r2SCAN meta-GGA gives YIn2Te4 (R-3m) a magnetic moment of 0.00 μB per atom.